Simulation summary

At the HISS level, the (101) face of Au2MgSc3 (space group P4/mmm, #123) (13.0 Å film) (remark: doubtful: it includes the strain energy of another functional's geometry) shows a surface energy of 1.4 J m⁻².

At the hybrid DFT (HSE06) level, the (0001) face of Sc2Te3 (space group R-3c, #167) (6.6 Å film) shows a surface energy of 0.7 J m⁻².